Simulation summary

r²SCAN gives an O atom (bonded to 2 In, 1 Ga and 1 Zn at 1.96 to 2.10 Å) in amorphous InGaZnO_x (In/Ga/Zn molar ratio 4/1/1) (defect-free, quenched sample 4) (remark: such values missed their lab check; a learned potential made the glass) a ¹⁷O quadrupolar coupling constant C_Q of -2.24 MHz and an asymmetry parameter η of the electric field gradient tensor of 0.30.
r²SCAN gives orthorhombic Cu3Ge (with the a axis shorter than b) (remark: not checked against measurements) a ρ₀λ product along a (constant mean free path approximation) of 8.59 ×10⁻¹⁶ Ω m², a product of bulk resistivity and electron mean free path for current along b, with constant mean free path of 9.18 ×10⁻¹⁶ Ω m², a resistivity–mean free path product for transport along c, constant-λ approximation of 11.1 ×10⁻¹⁶ Ω m² and a direction-averaged ρ₀λ product (constant mean free path approximation) of 9.51 ×10⁻¹⁶ Ω m².
LAK on r²SCAN geometries gives an H atom (of a hydroxyl; nearest O at 1.024 and 1.54 Å; its O has Zn at 1.97 Å (which has 3 O), In at 2.15 Å (6 O), In at 2.35 Å (5 O)) at an O vacancy holding two H (charge +2; as one H on metal and a hydroxyl; the missing O was bonded to 1 In, 1 Ga and 2 Zn; nearest metals Zn at 1.7 Å, Ga at 2.0 Å, Zn at 2.1 Å, In at 3.0 Å and Ga at 3.4 Å) in amorphous InGaZnO_x (In/Ga/Zn molar ratio 3/1/2) (remark: such values missed their lab check, which had only other elements; a learned potential made the glass; includes a lasting rearrangement of the glass) a ²H QCC (C_Q) of 0.136 MHz and an asymmetry parameter η of the electric field gradient tensor of 0.07.
transition-state theory on rev-vdW-DF2//r²SCAN+rVV10 predicts that the reaction H* + H* → H2(g) (recombinative desorption) at two neighbouring top atoms (Sc-H and Ga-H) on H-covered GaN(0001) (H on three top atoms in four, 1.05 nm² cell) (remark: r2SCAN+rVV10 missed its lab check on barriers) has a log10 of the rate constant in s⁻¹ at 700 °C of 8.6, a log10 of the rate constant in s⁻¹ at 900 °C of 9.3 and a log10 of the rate constant in s⁻¹ at 1100 °C of 9.9.
r²SCAN with HSE06 band edges predicts that a manganese interstitial defect (Mn_{i}) in monoclinic ZrO2 (remark: a lower state may be missing; less sure for a partly filled d or f shell; a charge may not be stable; the host's gap may be too narrow) has an E(-/2-) - E_VBM of 5.06 eV and an E_CBM - E(-/2-) of 0.14 eV.
r²SCAN predicts that an O atom (bonded to 3 In; 1.73 Å from the defect) at interstitial H (charge -1; as a hydroxyl; nearest metals In at 2.4 Å, In at 2.5 Å, In at 2.9 Å, Ga at 2.9 Å and Ga at 3.3 Å) in amorphous InGaZnO_x (In/Ga/Zn molar ratio 3/1/1) (remark: not checked against measurements; a learned potential made the glass; metals trap two of the electrons, and in HSE06 such forms are almost never as stable as charge +1; without the cell's charged background, about 0.2 eV higher per unit of positive charge; with the core hole its sign may differ) has an O 1s binding energy shift without final-state effects, relative to the O average in the defect-free film of -0.64 eV and an initial-state chemical shift of the O 1s XPS binding energy from the same atom's defect-free value of -0.11 eV.
LAK on r²SCAN geometries gives an In atom (bonded to 6 O at 2.04 to 2.37 Å) in amorphous InGaZnO4 (cooled at 3 K/ps) (defect-free, quenched sample 1) (remark: such values missed their lab check, which had only other elements; a learned potential made the glass; the sign means little, as η is near 1) a ¹¹⁵In nuclear quadrupole coupling constant (C_Q) of 165 MHz.
HSE06-D3(BJ)//r²SCAN+rVV10 gives the reaction O-[C4H12NSi]* + HfCp(NMe2)3 → O-Hf(C5H5)(NMe2)2* + [C4H12NSi]NMe2 (HfCp(NMe2)3 = (cyclopentadienyl)tris(dimethylamido)hafnium) at a full inhibitor layer of bis(dimethylamino)dimethylsilane (bound by SiMe2(NMe2)2 + H* → SiC4H12N* + C2H7N; 1.7 per nm²) on amorphous HfO2 surface bearing 6.7 OH groups per nm² (1.19 nm² cell) (remark: not checked against measurements; a higher saddle may lie on the way; an unconfirmed saddle; one patch of a glass that a learned potential made; other bonds change too) a transition-state level, with the zero of energy at the separated reactants of 1.30 eV and an E_TS − E_IS, with the adsorbed state as initial state (IS) of 2.19 eV.
RPBE//rev-vdW-DF2 gives the reaction H2O* + I* → HI* + OH* on the Ir(111) surface a barrier height from the separately adsorbed reactants of 2.09 eV.
transition-state theory on rev-vdW-DF2//r²SCAN+rVV10 predicts that the reaction aniline → NHPh* + H* (by N-H scission, on the surface's metal atoms) on bare tetragonal W2N(001), of the β-Mo2N type (1.46 nm² cell, gas at 10 Pa) (remark: this method missed its lab check on sticking probabilities; assumes that the H is carried off; its electronic state is in doubt; the slab has a lower form; with estimated vibrations) has a lg(r_net / s⁻¹) per site, competing pathways excluded, T = 150 °C of 3.0, a lg(r_net / s⁻¹) per site, competing pathways excluded, T = 250 °C of 4.2, a lg(r_net / s⁻¹) per site, competing pathways excluded, T = 350 °C of 4.3 and a lg(r_net / s⁻¹) per site, competing pathways excluded, T = 450 °C of 4.3.
r²SCAN+rVV10 predicts that the reaction HfCp(NMe2)3 → Hf(C5H5)(NMe2)2* + NMe2* (HfCp(NMe2)3 = (cyclopentadienyl)tris(dimethylamido)hafnium) at a full inhibitor layer of CF3COOH (bound by CF3COOH → C2O2F3* + ½ H2; 6.1 per nm²), less one molecule per cell, on clean Cu(111) (1.48 nm² cell) (remark: not checked against measurements; a surface atom is drawn up, over an unknown barrier; from a constrained structure, not a true saddle; the adsorbed precursor is ionized, so this holds only at about one per cell; the inhibitors move aside, over an unknown barrier) has an E_TS − E_IS, with the adsorbed state as initial state (IS) of 1.52 eV.
CCSD(T)//PBE0-D3(BJ) gives the gas-phase reaction NbF5(PMe3) → NbF5 + PMe3 (remark: not checked against measurements) a bond strength as the dissociation enthalpy at T = 298 K of 113.0 kJ mol⁻¹.